DFT results

- Tb2Mg [I4/mmm]: r²SCAN volume 29.3 Å³ per atom
- Ga2SiTe [I-42d]: r²SCAN volume 25.8 Å³ per atom